Calculated properties

Crystal, Space group, Theory, Result
LaTeI, "Pmmn, no. 59", r²SCAN+rVV10, I-site Vzz -9.53 ×10²¹ V/m²; I-site field-gradient asymmetry parameter 0.28; magnitude of the I quadrupole coupling constant 158 MHz; highest I NQR frequency 46.8 MHz
V4CrRu3, "Pmmm, no. 47", r²SCAN, unscreened Drude plasma frequency ħω_p 4.95 eV; minimum unscreened plasma energy over polarizations 4.38 eV; lowest plasmon excitation energy 10.72 eV; opaque-surface solar absorptance α_sol 38 %; visible light transmittance of a 10 nm film 9 %; width of the hyperbolic region 0.00 eV
Ba2Pd4GaAs3, "P-4m2, no. 115", r²SCAN, L* 77; CIELAB a* -3; CIELAB b* 32; CIELAB chroma C* 32
MgBe2P2, P-3m1, r²SCAN, magnitude of the Be quadrupole coupling constant 0.100 MHz; highest Be NQR frequency 0.050 MHz; P-site Vzz 0.61 ×10²¹ V/m²; P-site field-gradient asymmetry parameter 0.00
Mg2ZnGa, "P21/m, no. 11", r²SCAN, product of resistivity and electron mean free path along the least favourable axis 21.5 ×10⁻¹⁶ Ω m²
Ba6Ge2ON, P21/c, r²SCAN+rVV10, product of resistivity and electron mean free path along the least favourable axis 38.4 ×10⁻¹⁶ Ω m²
CaAgSn2Se4, "P2/m, no. 10", r²SCAN+rVV10, unscreened Drude plasma frequency ħω_p 2.68 eV; minimum unscreened plasma energy over polarizations 2.43 eV; lowest plasmon excitation energy 15.30 eV; opaque-surface solar absorptance α_sol 65 %; visible light transmittance of a 10 nm film 46 %; width of the hyperbolic region 0.00 eV
Tb6Co2Ga, Immm, r²SCAN, average QTAIM atomic volume of Tb 22.8 Å³; average QTAIM atomic volume of Co 23.8 Å³; average QTAIM atomic volume of Ga 34.6 Å³
Sc2HfAg, "P4/mmm, no. 123", r²SCAN, bulk modulus B0 80 GPa
Y2Co3AlGe4, "P-4m2, no. 115", r²SCAN, magnetic polarization J 0.092 T; spin polarization ratio at the Fermi level -20 %
ordered LiBr0.5Cl0.5, "P3m1, no. 156", r²SCAN, enthalpy of formation -1.90 eV/atom
Ca3Pa2ZrN6, "C2/m, no. 12", r²SCAN, density of states at the Fermi level with spin-orbit coupling 0.49 per eV per atom